Simulation summary

compound & space group & system & method & result \\
\hline
TiNbAl6 & C2/m & (100) in-plane biaxial strain of -1.2% & GGA-PBEsol & longest distance from Al to its first shell of neighbours 2.889 Å; strain normal to the (100) plane 0.460 % \\
YAl3N4 & Cmmm & (001) in-plane biaxial strain of +1.5% & GGA-PBE & longest distance from Al to its first shell of neighbours 2.188 Å; strain normal to the (001) plane -0.659 % \\
Mg3Al4 & C2/m & (001) in-plane biaxial strain of +1% & DFT-LDA & longest distance from Al to its first shell of neighbours 3.162 Å; strain normal to the (001) plane -0.872 % \\
MnFeAlSb & P2_1 & -1.5% axial strain in the [001] direction & GGA-PBE & longest distance from Al to its first shell of neighbours 3.152 Å; mean transverse strain 0.383 % \\
In5AlN4P2 & Cm & +2.4% axial strain in the [100] direction & GGA-PBE & longest distance from Al to its first shell of neighbours 2.043 Å; mean transverse strain -0.684 % \\
La2LuAl3O9 & Cmmm & under an applied pressure of 6 GPa & r²SCAN & longest distance from Al to its first shell of neighbours 1.877 Å; change in volume -2.582 % \\
Ga3AlSb2As2 & Pmm2 & - & r²SCAN & longest distance from Al to its first shell of neighbours 2.634 Å \\
theta-aluminum(III) oxide & - & +4.5% axial strain in the [010] direction & GGA-PBE & longest distance from Al to its first shell of neighbours 2.084 Å; mean transverse strain -1.001 % \\